First-principles data

With r2SCAN+rVV10, we obtain for Y_Hf defect in a free-standing 1T-HfS$_2$ monolayer (remark: a shallow level, mostly set by the cell's size; depends on the cell's size; such values missed their lab check) a (1-/0) defect level above the top of the valence band of 0.22 eV, a (1-/0) defect level below the bottom of the conduction band of 1.40 eV and a position of the 0/-1 defect transition level relative to E$_{vac}$ of -6.49 eV. Calculations on substitutional Si on the N site in h-BN (space group P6$_3$/mmc, No. 194) with DD-RSH-CAM (remark: this method missed its lab check) yield a (1+/3+) defect level above the top of the valence band of 0.91 eV, a (1+/3+) defect level below the bottom of the conduction band of 5.82 eV, a (0/1+) defect level above the top of the valence band of 2.69 eV, a (0/1+) defect level below the bottom of the conduction band of 4.04 eV, a (1-/0) defect level above the top of the valence band of 3.70 eV and a (1-/0) defect level below the bottom of the conduction band of 3.03 eV. As measured, BN (h-BN, P63/mmc) has a defect level below the conduction band of 1.2 eV (film, for Si, donor, approximate, measured above 700 K, temperature-dependent resistivity). As measured, BN (hexagonal, P63/mmc) has a defect level below the conduction band of 1.2 eV (film, for Si, donor, measured above 700 K, temperature-dependent resistivity). With DFT-HSE06, we obtain for an interstitial Mn atom in rutile (TiO$_2$) (remark: a lower state may be missing; less sure for a partly filled d or f shell; a charge may not be stable; an unsure finite-size correction; the host's gap is unsure; this method missed its lab check) a (4+/7+) defect level above the top of the valence band of 0.10 eV and a (4+/7+) defect level below the bottom of the conduction band of 3.31 eV. With r2SCAN+rVV10 + spin-orbit coupling, we obtain for OH on Se's site in free-standing monolayer 1T-ZrSe2 (remark: such values missed their lab check) a (1-/1+) defect level above the top of the valence band of 0.53 eV, a (1-/1+) defect level below the bottom of the conduction band of 0.16 eV and a position of the +1/-1 defect transition level relative to E$_{vac}$ of -5.30 eV. Calculations on substitutional defect C_Cl in an unsupported BiOCl sheet one monolayer thick with rev-vdW-DF2 (remark: the same atoms are lower as another defect; one charge is never the lowest in HSE06 (negative U); such values missed their lab check) yield a (1-/0) defect level above the top of the valence band of 1.73 eV, a (1-/0) defect level below the bottom of the conduction band of 1.02 eV and a position of the 0/-1 defect transition level relative to E$_{vac}$ of -5.93 eV. With DFT-HSE06, we obtain for N on O's site in amorphous In-Zn oxide (In:Zn = 1:3) (at an O site originally bonded to Zn at 1.96 Å, Zn at 1.96 Å, Zn at 2.00 Å, Zn at 2.05 Å) (remark: a learned potential made the glass; not checked against measurements, and a related check on crystals missed; one site in one model) a (1-/1+) defect level above the top of the valence band of 1.18 eV. Calculations on an interstitial B atom in diamond-cubic Ge with G0W0 from r2SCAN + r2SCAN relaxation energies (remark: an unsure finite-size correction; a lower state may be missing; spin-orbit coupling matters here, and is left out; a charge may not be stable; not converged with the cell's size; not checked against measurements) yield a (1-/0) defect level above the top of the valence band of 0.55 eV. With DD-RSH-CAM, we obtain for Ta on Al's site in InAl7N8 (space group Cm) (an ordered alloy, on the 4b site with 4 N neighbours at a mean 1.90 Å) (remark: spin-orbit coupling matters here, and is left out; less sure for a partly filled d or f shell) a (1+/2+) defect level above the top of the valence band of 3.63 eV, a (1+/2+) defect level below the bottom of the conduction band of 1.59 eV, a (0/1+) defect level above the top of the valence band of 4.34 eV and a (0/1+) defect level below the bottom of the conduction band of 0.89 eV. With DD-r2SCAN, we obtain for a vacancy of O next to a vacancy of O in beta-Ga2O3 (space group C2/m) (on the O site with 3 Ga neighbours at a mean 1.91 Å and the O site with 3 Ga neighbours at a mean 1.87 Å, net spin 1 μB at charge +3 and 0 μB at charge +2, in a metastable form at charge +3) (remark: one charge is never the lowest (negative U); the pair isn't bound at some charges) a (2+/3+) defect level above the top of the valence band of 1.57 eV and a (2+/3+) defect level below the bottom of the conduction band of 3.97 eV. Calculations on N on O's site in YAG (Y3Al5O12) (space group Ia-3d) with DFT-HSE06 (remark: an unsure finite-size correction; the carriers may be the host's own; a charge may not be stable; the host's gap may be too narrow; not checked against measurements) yield a (4+/5+) defect level above the top of the valence band of 0.44 eV and a (4+/5+) defect level below the bottom of the conduction band of 5.85 eV. With DD-RSH-CAM, we obtain for substitutional Y on the Zr site in HfZrO$_4$ (space group P2$_1$, No. 4) (ordered alloy) (remark: this method missed its lab check) a (1-/1+) defect level above the top of the valence band of 1.48 eV and a (1-/1+) defect level below the bottom of the conduction band of 5.26 eV. With DFT-HSE06, we obtain for interstitial P in 2H-MoTe2 (space group P63/mmc) (remark: a lower state may be missing; not converged with the cell's size; this method missed its lab check) a (0/1+) defect level above the top of the valence band of 0.91 eV and a (0/1+) defect level below the bottom of the conduction band of 0.30 eV. With DD-PBE0 on r2SCAN geometries, we obtain for an Co atom inserted into amorphous GeSe$_2$ (most stable site in each amorphous cell, cell-averaged) (remark: not checked against measurements; a learned potential made the glass; the guest binds to a flaw of the glass in some cells) a (0/2+) defect level above the top of the valence band of 0.49 eV. With DFT-HSE06, we obtain for a vacancy of Si in diamond cubic Si (space group Fd-3m) (in its lowest form at each charge) (remark: the spin is unsure) a (0/1+) defect level above the top of the valence band of 0.11 eV, a pressure coefficient of the (+1/0) transition level relative to the valence band maximum of -87 meV/GPa and a pressure derivative of the (+1/0) level depth below the conduction-band minimum of 69 meV/GPa. With r2SCAN with HSE06 band edges, we obtain for substitutional Cu on the Li site in rhombohedral LiNbO$_3$ (space group R3c, No. 161) (remark: less sure for a partly filled d or f shell; the host's gap is unsure; this method missed its lab check) a (1+/2+) defect level above the top of the valence band of 2.04 eV, a (1+/2+) defect level below the bottom of the conduction band of 2.99 eV, a (0/1+) defect level above the top of the valence band of 3.01 eV and a (0/1+) defect level below the bottom of the conduction band of 2.02 eV. With r2SCAN with HSE06 band edges, we obtain for interstitial P in cubic Y2O3 (space group Ia-3) (remark: a lower state may be missing; an unsure finite-size correction; the host's gap may be too narrow) a (3+/5+) defect level above the top of the valence band of 2.07 eV, a (3+/5+) defect level below the bottom of the conduction band of 3.58 eV, a (1+/3+) defect level above the top of the valence band of 3.23 eV and a (1+/3+) defect level below the bottom of the conduction band of 2.42 eV. Calculations on an interstitial Mo atom in t-Te with DD-RSH-CAM (remark: an unsure finite-size correction; a lower state may be missing; spin-orbit coupling matters here, and is left out; less sure for a partly filled d or f shell; a charge may not be stable; this method missed its lab check) yield a (1+/2+) defect level above the top of the valence band of 0.16 eV, a (1+/2+) defect level below the bottom of the conduction band of 0.29 eV, a (0/1+) defect level above the top of the valence band of 0.30 eV and a (0/1+) defect level below the bottom of the conduction band of 0.14 eV. With DD-r2SCAN, we obtain for the vacancy-H pair ($\mathrm{V_{O}}$–$\mathrm{H_{i}}$) in bixbyite In$_2$O$_3$ (spin state with total moment 1 μB for defect charge +2 and 0 μB for defect charge +1, metastable form of the defect at charge +2) (remark: one charge is never the lowest (negative U); the pair isn't bound at some charges) a (1+/2+) defect level above the top of the valence band of 1.96 eV and a (1+/2+) defect level below the bottom of the conduction band of 1.56 eV. Calculations on sulfur adatom on free-standing single-layer 1T-SnS$_2$ with r2SCAN+rVV10 + spin-orbit coupling (remark: one charge is never the lowest in HSE06 (negative U); such values missed their lab check) yield a (1+/2+) defect level above the top of the valence band of 0.30 eV, a (1+/2+) defect level below the bottom of the conduction band of 1.66 eV, a position of the +2/+1 defect transition level relative to E$_{vac}$ of -6.81 eV, a (0/1+) defect level above the top of the valence band of 0.33 eV, a (0/1+) defect level below the bottom of the conduction band of 1.63 eV and a position of the +1/0 defect transition level relative to E$_{vac}$ of -6.78 eV. With DD-r2SCAN, we obtain for substitutional Pd on the Si site in alpha-quartz SiO$_2$ (space group P3$_2$21, No. 154) (most stable geometry for each charge state) (remark: the spin is unsure; not checked against measurements) a (1-/0) defect level above the top of the valence band of 4.05 eV, a pressure coefficient of the (0/-1) transition level relative to the valence band maximum of 79 meV/GPa and a pressure derivative of the (0/-1) level depth below the conduction-band minimum of 50 meV/GPa. With DD-r2SCAN, we obtain for interstitial B in monoclinic HfO2 (space group P21/c) (net spin 0 μB at charge +3 and 1 μB at charge +2, in a metastable form at charge +2) (remark: one charge is never the lowest (negative U)) a (2+/3+) defect level above the top of the valence band of 5.51 eV and a (2+/3+) defect level below the bottom of the conduction band of 1.07 eV. Calculations on an extra Mg atom in organosilicate glass (SiCOH) with one methyl group to each Si (mean over cells' lowest sites) with DD-PBE0 on r2SCAN geometries (remark: not checked against measurements; the glass is a bond-switching model) yield a (0/2+) defect level above the top of the valence band of 5.36 eV. With DFT-r2SCAN, we obtain for substitutional S on the N site in β-Si$_3$N$_4$ (space group P6$_3$/m, No. 176) (at the N site with 3 Si neighbors (average distance 1.73 Å), spin moment 1 μB in the 0 charge state and 0 μB in the -1 charge state) (remark: one charge is never the lowest (negative U); this method missed its lab check) a (1-/0) defect level above the top of the valence band of 3.10 eV and a (1-/0) defect level below the bottom of the conduction band of 1.89 eV. With G0W0 from r2SCAN + r2SCAN relaxation energies, we obtain for Y on Al's site in Al7BN8 (space group Cm) (an ordered alloy, on the 4b site with 4 N neighbours at a mean 1.90 Å) (remark: the carriers may be the host's own; less sure for a partly filled d or f shell; the host's gap may be too narrow; not converged with the cell's size; not checked against measurements) a (0/2+) defect level above the top of the valence band of 1.37 eV.